Simulation summary

According to r2SCAN meta-GGA, BaZn3Al2 (Cmcm) has a bulk elastic modulus of 56 GPa.
At the G0W0@r2SCAN (with r2SCAN's spin-orbit coupling added) level, MgGaON (Pca21) shows a smallest direct bandgap in single-shot GW (G₀W₀) with spin–orbit effects of 4.08 eV and a calculated G0W0+SOC direct–fundamental gap difference of 0.01 eV.
According to r2SCAN meta-GGA, cubic Gd3TiO6 (Ia-3) (remark: the magnetic order is undecided) has a highest magnetic moment on any atom of 6.85 μ_B, a saturation magnetic polarisation Js of 0.48 T and an energy gain of the FM state over the most stable alternative spin configuration of -7 meV per magnetic atom.
According to r2SCAN+U, monoclinic La2CoHfO6 (P21/c) has a highest magnetic moment on any atom of 2.57 μ_B and an energy gain of the FM state over the most stable alternative spin configuration of -59 meV per magnetic atom.
At the r2SCAN meta-GGA level, MgBe10C4N2 (R-3m) shows a crystal density of 2.66 g/cm^3, an energy relative to competing phases of 10 meV per atom and a cohesive energy of 5.24 eV atom⁻¹.
According to r2SCAN meta-GGA, orthorhombic CsPt5SbTe2 (Cmmm) has a shear modulus of 17 GPa and a tensile modulus of 45 GPa.
According to r2SCAN meta-GGA, trigonal Nb4Al4Si7C14 (P3m1) has a mean atomic volume of 10.9 A^3/atom.
At the a learned potential, on slabs that it relaxed and DFT didn't level, tetragonal MgFe17Hg4Zn4 (P4/m) shows an area-weighted surface energy of the Wulff shape (MLIP-relaxed slabs, no DFT relaxation) of 1.49 J m⁻², a percentage area of the dominant form in the equilibrium habit, from slabs optimised with a machine-learned interatomic potential and not DFT of 47 %, a flatness of the Wulff construction from slabs optimized with a machine-learned interatomic potential and not with DFT of 1, an equilibrium crystal shape (ECS) elongation from MLFF-relaxed slabs without DFT relaxation of 1.27 and an equilibrium morphology sphericity (slabs optimised by ML potential, not by DFT) of 0.93.
According to a fit to the RPA's screening (on r2SCAN's bands), MgAl2O4 spinel (Fd-3m) has a screening wave vector of 1.47 Å⁻¹.
According to the study of adsorption in HSE06 (starting from r2SCAN's structures), the (610) face of orthorhombic SiC (Pbca) (slab: large) has a HSE06 adsorption energy of H of -0.96 eV.
According to r2SCAN meta-GGA, hexagonal Hf10Tl2Ga3C6 (P-6m2) has a magnetic moment of 0.00 Bohr magnetons per atom.
According to a search for hops corrected in HSE06 (with a learned potential, which alone relaxed some or all structures), monoclinic Ca3Sc4O9 (C2/m) (ion: Cu, by: interstitial, directions: 1) has a HSE06 diffusion barrier for interstitial copper along the most favourable path of 1.76 eV.
According to HSE06 hybrid DFT, cubic Ru2NbIn (Fm-3m) has a calculated E_gap of 0.17 eV.
At the r2SCAN+rVV10 level, rhombohedral Bi4SeS2 (R-3m) shows an elongation of the equilibrium crystal shape of 1, a flatness of the minimum-surface-energy crystal shape of 2.18, an area fraction of the dominant facet family in the Wulff shape of 50 %, an average surface energy of the equilibrium crystal shape of 0.35 J m⁻², a formation energy ΔEf for a 5 nm crystallite of -0.187 eV atom⁻¹ and a degree of sphericity of the equilibrium crystal habit of 0.82.
According to BEEF-vdW, on RPBE's structures, the (0001) surface of Co5Al4Ge2 (P-3m1) (slab: large) has a BEEF-vdW adsorption energy of COOH of -0.12 eV, a BEEF-vdW adsorption energy of HCOO of -0.53 eV and a ΔE(*COOH) − ΔE(*HCOO) from DFT with BEEF-vdW of 0.41 eV.
According to r2SCAN meta-GGA, trigonal Si37C35 (P3m1) has a crystal density of 3.19 g/cm^3, an energy relative to competing phases of 57 meV per atom and a cohesive energy of 6.33 eV atom⁻¹.
According to r2SCAN meta-GGA, tetragonal Al3Si7C8N2 (P-4m2) has a magnetic moment of 0.00 Bohr magnetons per atom.
At the r2SCAN+rVV10 level, orthorhombic ordered GeTe0.25Se0.75 (Pmn21) shows a flatness of the minimum-surface-energy crystal shape of 1, an area fraction of the dominant facet family in the Wulff shape of 24 % and an average surface energy of the equilibrium crystal shape of 0.35 J m⁻².
At the HSE06 hybrid DFT level, hexagonal ScInS2 (P63/mmc) shows an enthalpy of formation of -1.46 eV atom⁻¹.
At the r2SCAN meta-GGA level, monoclinic Pr2CuGe6 (C2/m) shows a crystal density of 6.96 g/cm^3, an energy relative to competing phases of -6 meV per atom and a density of states at the Fermi energy of 0.19 per eV per atom.
According to r2SCAN meta-GGA, PaCo4Sn (R3m) has a mean atomic volume of 14.9 A^3/atom.
According to the study of adsorption in HSE06+D4 (starting from r2SCAN+rVV10's structures), the (001) face of tetragonal NbF4 (I4/mmm) has an adsorption energy E_ads of CO calculated using HSE06 with the D4 dispersion correction of -0.11 eV.
At the r2SCAN meta-GGA level, rhombohedral Y3NpGe3 (R3c) shows an enthalpy of formation of -0.91 eV atom⁻¹.
At the r2SCAN meta-GGA level, the (10-13) surface of Cd3Si2I6F8 (P-3) shows a specific surface energy of 0.06 J m⁻².